DFT results

r2SCAN meta-GGA predicts that an O atom (bonded to 2 Ga and 1 Zn; 2.85 Å from the defect) at an O vacancy holding one H (charge -1; as H on metal; the missing O was bonded to 2 Ga and 1 Zn; nearest metals Ga at 1.5 Å, Ga at 1.7 Å, Zn at 2.1 Å, Zn at 3.2 Å and Zn at 3.4 Å) in amorphous InGaZnO_x (In/Ga/Zn molar ratio 1/1/2) (remark: not checked against measurements; a learned potential made the glass; metals trap two of the electrons, and in HSE06 such forms are almost never as stable as charge +1; without the cell's charged background, about 0.2 eV higher per unit of positive charge; with the core hole its sign may differ) has an initial-state O 1s binding-energy shift (relative to its element's mean in the defect-free film) of 0.22 eV and an initial-state O 1s binding-energy shift (relative to the same atom without the defect) of -0.10 eV. r2SCAN meta-GGA gives an O atom (bonded to 1 In and 2 Ga; 3.84 Å from the defect) at an O vacancy (charge 0; the missing O was bonded to 3 Ga; nearest metals Ga at 1.5 Å, Ga at 1.7 Å, Ga at 2.5 Å, Ga at 3.3 Å and Ga at 3.5 Å) in amorphous InGaZnO_x (In/Ga/Zn molar ratio 1/4/1) (remark: not checked against measurements; a learned potential made the glass; with the core hole its sign may differ) an initial-state O 1s binding-energy shift (relative to its element's mean in the defect-free film) of -0.29 eV and an initial-state O 1s binding-energy shift (relative to the same atom without the defect) of -0.03 eV. r2SCAN meta-GGA predicts that an O atom (bonded to 3 Ga and 1 Zn; to 2 Ga and 1 Zn without the defect; 3.60 Å from the defect) at interstitial H (charge -1; as a hydroxyl; nearest metals Ga at 2.2 Å, Zn at 2.5 Å, Ga at 2.5 Å, Ga at 2.7 Å and Ga at 3.1 Å) in a-GaZnO (Ga:Zn = 5:1) (remark: not checked against measurements; a learned potential made the glass; metals trap two of the electrons; includes a lasting rearrangement of the glass; without the cell's charged background, about 0.2 eV higher per unit of positive charge; with the core hole its sign may differ) has an initial-state O 1s binding-energy shift (relative to its element's mean in the defect-free film) of -0.61 eV and an initial-state O 1s binding-energy shift (relative to the same atom without the defect) of -0.18 eV. r2SCAN meta-GGA gives an O atom (bonded to 3 Ga; 2.76 Å from the defect) at an O vacancy holding one H (charge -1; as H on metal; the missing O was bonded to 3 Ga; nearest metals Ga at 1.9 Å, Ga at 2.1 Å, Ga at 2.4 Å, Ga at 2.7 Å and Ga at 3.4 Å) in a-InGaO (In:Ga = 1:2) (remark: not checked against measurements; a learned potential made the glass; it may ionize in a larger cell; metals trap two of the electrons, and in HSE06 such forms are almost never as stable as charge +1; without the cell's charged background, about 0.2 eV higher per unit of positive charge; with the core hole its sign may differ) an initial-state O 1s binding-energy shift (relative to its element's mean in the defect-free film) of 0.32 eV and an initial-state O 1s binding-energy shift (relative to the same atom without the defect) of -0.01 eV.